- Σ57 (227)[1-10] symmetric tilt grain boundary in CsCl-type RuAl: PBEsol + Landauer transport (remark: the same calculation in r2SCAN missed its lab check on pure metals' clean boundaries) specific resistance 0.863 fΩ m², average electron reflection coefficient 53.4 %, Landauer conductance per unit area 0.6188 ×10¹⁵ S/m²